First-principles data

hydroxylated α-Al2O3(0001) surface with 15.3 bridging OH groups per nm², surface O atom (bonded to 2 Al, and to Ir of the adsorbate; accepting an H bond from O; 0.1 Å below the adsorbate-free surface's top heavy atom) beside the adsorbed product of the step O-H* + Ir(acac)3 → O-Ir(acac)2* + Hacac, coverage 0.73 per nm² | r2SCAN ΔSCF on r2SCAN+rVV10 geometries (remark: its lab check passed, but had no case like this; the product may have lower forms) | core-level O 1s binding energy (from the vacuum level of the adsorbate-free surface, calibrated to one measured line): 533.45 eV | core-level O 1s binding-energy shift (relative to the substrate's own line): -0.79 eV | initial-state part of the O 1s shift (relative to the substrate's own line): -0.42 eV | final-state (screening) part of the O 1s shift (relative to the substrate's own line): -0.37 eV
silanol-terminated SiO2 (α-cristobalite, (101) face) with 4.9 single ≡Si–OH sites per nm², surface O atom (bonded to Si, and to Hf of the adsorbate; 0.4 Å below the adsorbate-free surface's top heavy atom) beside the adsorbed product of the step O-Hf(OiPr)3* + H2O → O-Hf(OH)(OiPr)2* + iPrOH (earlier: Hf(OiPr)4 monomer binds at O-H and loses OiPr as iPrOH), coverage 0.61 per nm² | HSE06 ΔSCF on r2SCAN+rVV10 geometries (remark: its lab check passed, but had no case like this; the product may have lower forms) | core-level O 1s binding energy (from the vacuum level of the adsorbate-free surface, calibrated to one measured line): 536.95 eV | core-level O 1s binding-energy shift (relative to the substrate's own line): -1.00 eV
HfO2(-111) (monoclinic, hydroxylated, 2.3 terminal OH nm⁻² + 2.3 bridging OH nm⁻²), surface O atom (bonded to Hf, and to Si of the adsorbate; accepting an H bond from O; level with the adsorbate-free surface's top heavy atom) beside the adsorbed product of the step O-H* + SiCl4 → O-SiCl3* + HCl, coverage 0.76 per nm² | r2SCAN ΔSCF on r2SCAN+rVV10 geometries (remark: its lab check passed, but had no case like this; the product may have lower forms) | core-level O 1s binding energy (from the vacuum level of the adsorbate-free surface, calibrated to one measured line): 535.35 eV | core-level O 1s binding-energy shift (relative to the substrate's own line): 0.14 eV | initial-state part of the O 1s shift (relative to the substrate's own line): -0.44 eV | final-state (screening) part of the O 1s shift (relative to the substrate's own line): 0.58 eV
hydroxyl-covered monoclinic ZrO2(-111) with a bridging OH density of 4.5 × 10¹⁴ cm⁻², surface O atom (bonded to 2 H and Zr; donating an H bond to S; 0.4 Å above the adsorbate-free surface's top heavy atom) beside reacted PhSH (split into C6H5S (on Zr) and H (on O)), coverage 0.75 per nm² | r2SCAN ΔSCF on r2SCAN+rVV10 geometries (remark: its lab check passed, but had no case like this; other products may be lower) | core-level O 1s binding energy (from the vacuum level of the adsorbate-free surface, calibrated to one measured line): 537.90 eV | core-level O 1s binding-energy shift (relative to the substrate's own line): 3.24 eV | initial-state part of the O 1s shift (relative to the substrate's own line): 1.68 eV | final-state (screening) part of the O 1s shift (relative to the substrate's own line): 1.56 eV
Ru(0001), with a full layer of H in fcc hollows, O atom (in HO2; bonded to H and O, and to Ru of the surface) of reacted O2 (turned into HO2 (with H from the slab, on Ru)), coverage 0.99 per nm² | PBEsol ΔSCF on r2SCAN+rVV10 geometries (remark: other products may be lower) | core-level O 1s binding energy (from the Fermi level, calibrated to one measured line): 532.25 eV
Ir(111) slab with a p(2×2) array of O adatoms in threefold fcc positions (¼ monolayer), surface O atom (bonded to H and Ir, and to Si of the adsorbate; 1.0 Å above the adsorbate-free surface's top heavy atom) beside reacted SiHMe3 (split into C3H9Si (on O) and H (on O)), coverage 0.98 per nm² | PBEsol ΔSCF on r2SCAN+rVV10 geometries (remark: its lab check passed, but had no case like this; other products may be lower) | core-level O 1s binding energy (from the Fermi level, calibrated to one measured line): 532.07 eV
β-Si3N4(0001) with 6.0 NH2 and 6.0 NH per nm², O atom (in C5HF6O2, which has no bond to the surface; bonded to C; accepting an H bond from N; one of 2 alike) of reacted hexafluoroacetylacetone (enol) (split into C5HF6O2 (with no bond to the surface) and H (on N)), coverage 0.67 per nm² | r2SCAN ΔSCF on r2SCAN+rVV10 geometries (remark: its lab check passed, but had no case like this; other products may be lower) | core-level O 1s binding energy (from the vacuum level of the adsorbate-free surface, calibrated to one measured line): 535.14 eV
bare NiAl(110) surface, O atom (bonded to C, and to Al of the surface; one of 2 alike) of intact adsorbed CO2, coverage 1.08 per nm² | RPBE ΔSCF on r2SCAN+rVV10 geometries (remark: its lab check passed, but had no case like this; at best metastable, as a reacted form is lower) | core-level O 1s binding energy (from the Fermi level, calibrated to one measured line): 531.07 eV
m-phase HfO2(010) film between TiN(001) contacts with 3.7 added oxygen atoms per square nanometer, O atom (bonded to 4 Hf at 2.12 to 2.33 Å; 2.5 Å from the defect's centre; 4.3 Å into the monoclinic HfO2(010) from the electrode's outer plane) at an O vacancy (2.0 Å into the monoclinic HfO2(010) from the electrode's outer plane) in a stack | LAK ΔSCF on r2SCAN geometries (remark: atoms' shifts narrowly missed their lab check; one small model of the interface; a lower structure may be missing; the oxide's binding energies are probably too high) | core-level O 1s binding energy (from the Fermi level, calibrated to one measured line): 531.01 eV
Si(100)-(2×1), with one NH2 and one H on each dimer, and every NH2 on the same side of the row, O atom (bonded to 2 Si of the surface) of reacted H2O2 (split into H2O (with no bond to the surface) and O (on Si)), coverage 0.85 per nm² | PBEsol ΔSCF on r2SCAN+rVV10 geometries (remark: other products may be lower) | core-level O 1s binding energy (from the vacuum level of the adsorbate-free surface, calibrated to one measured line): 535.55 eV
gaseous bis(hexafluoroacetylacetonato)palladium (Pd(hfac)2), O atom (bonded to C and Pd; one of 4 alike), isolated molecule | RPBE ΔSCF on r2SCAN+rVV10 geometries (remark: its lab check passed, but lacked some of these elements) | core-level O 1s binding energy (from the vacuum level, calibrated to one measured line): 538.73 eV | core-level O 1s binding-energy shift (relative to O bonded to 2 H in gaseous H2O): -1.17 eV
half-monolayer (2×1) phase of O in triply coordinated sites on Mo(110), O atom (in OH; bonded to H, and to 3 Mo of the surface; one of 2 alike) of reacted H2O2 (split into 2 × OH (on Mo)), coverage 0.89 per nm² | PBEsol ΔSCF on r2SCAN+rVV10 geometries (remark: other products may be lower) | core-level O 1s binding energy (from the Fermi level, calibrated to one measured line): 532.25 eV